First-principles data

rev-vdW-DF2//r2SCAN+rVV10 gives the etch step *ReF4 + *F → ReF5(g) (the Re is an adatom, and takes F from the terrace) on Re(0001) at a terrace loading of 3.8 F/nm² (1.05 nm² slab cell) (remark: not checked against measurements; the open-shell product is less sure) a ΔE_rxn (to separated products) of 3.62 eV, a desorption energy of the volatile product of 2.77 eV and a desorption energy of the gaseous product from its lowest adsorbed form found of 3.31 eV. r²SCAN predicts that Ba on Hf's site in HfZrO4 in Cmmm (remark: this charge state isn't settled) has a barium Bader net charge at a total defect charge of +2 of 1.56 e, a barium Bader net charge at a total defect charge of +1 of 1.56 e and a barium Bader net charge at a total defect charge of -2 of 1.54 e. rev-vdW-DF2//r2SCAN+rVV10 predicts that the reaction Ti(NMe2)4 → Ti(NMe2)3* + NMe2* (dissociative adsorption) on bare Pt(111) (1.07 nm² cell) (remark: not checked against measurements; its electronic state is in doubt; other bonds change too) has an overall reaction energy, from the separated reactants to the product of -2.24 eV. BEEF-vdW on rescaled rev-vdW-DF2 geometries gives migration of the N atom deeper into Cu at its (110) surface (1.8 N nm⁻², initial state: lowest-energy site ≤ 2.15 Å deep, final state: lowest-energy site 2.15–4.3 Å deep) (remark: the same calculation in rev-vdW-DF2 missed its lab check; a host atom moved far off its site; a whole plane shifted sideways, so it may depend on the slab's size) an overall energy barrier without zero-point correction of 1.03 eV. r2SCAN-D4/SMD//B3LYP-D4 gives the aqueous oxidation of the Si-H bond of Si(GeH3)3-H (a cluster model of SiGe) by H2O2 with NH3 (3 further explicit waters, etchant at 1 mol/L, its parts already together, multistep oxidation) (remark: this method missed its lab check; the change with temperature is unreliable) a per-bond log10 TST rate (rate in s⁻¹) for 1 M preassociated etchant at T = 80 °C of 1.3. DD-r2SCAN predicts that La-site Bi in hexagonal lanthanum sesquioxide in P3̄m1 (total magnetic moment 1 μB for q = +1 and 0 μB for q = 0) (remark: one charge is never the lowest (negative U); the host also self-traps holes; from an extrapolated curve; such barriers missed their lab check, and real ones can be far lower) has a classical barrier for hole capture at charge state 0 (configuration-coordinate diagram) of 0.08 eV. HSE predicts that the In-Ta pair (In_Hf–Ta_Hf) in m-hafnium(IV) oxide (charge -1, spin 1/2, about C1 symmetry, nucleus: Ta with 7 O at 2.01 to 2.23 Å, part of the defect and with the most spin) (remark: transition-metal guests' couplings missed their lab check; much of the isotropic part may be the PAW potential's error; the PAW potential made test molecules' isotropic parts too large; the orbital term is left out, and may be large; the isotropic part lacks core polarization; in a test radical the isotropic part was over 25% off the all-electron value) has an isotropic hyperfine interaction parameter for tantalum-181 of -457 MHz. HSE gives the Cl-La pair (Cl_O–La_Zr) in baddeleyite (zirconium(IV) oxide) (charge +1, spin 1/2, on the O site with 3 Zr at a mean 2.09 Å, about C1 symmetry, nucleus: La with 6 O at 2.25 to 2.46 Å and 1 Cl at 2.84 Å, part of the defect, 3.75 Å from the atom with the most spin) (remark: this charge is never the stable one; the isotropic part lacks core polarization) a smallest-magnitude principal value of the ¹³⁹La hyperfine tensor of -0.35 MHz, a lanthanum-139 principal hyperfine constant A2 (second largest in magnitude) of -0.88 MHz and a largest-magnitude principal value of the HFC tensor A(¹³⁹La) of -1.52 MHz.